1. gas-phase reaction [BH2(OH)]2 → 2 BH2(OH): CCSD(T)//PBE0-D3(BJ) (remark: not checked against measurements) dissociation enthalpy at 298 K 28.6 kJ/mol
2. gas-phase reaction [BH2(OEt)]2 → 2 BH2(OEt): PBE0-D3(BJ) (remark: not checked against measurements) dissociation enthalpy at 298 K 54.6 kJ/mol, reaction entropy at 298 K and 1 bar 205 J/(mol K)
3. gas-phase reaction [MoI4]2 → 2 MoI4: ωB97M-V//PBE0-D3(BJ) (remark: not checked against measurements; a ground state's spin is unsure) dissociation enthalpy at 298 K 50.6 kJ/mol, Gibbs energy of reaction at 298 K and 1 bar -1 kJ/mol, Gibbs energy of reaction at 500 K and 1 bar -39 kJ/mol, Gibbs energy of reaction at 700 K and 1 bar -77 kJ/mol
4. gas-phase reaction [Sc(SMe)3]2 → 2 Sc(SMe)3: CCSD(T)//PBE0-D3(BJ) (remark: not checked against measurements) dissociation enthalpy at 298 K 282.0 kJ/mol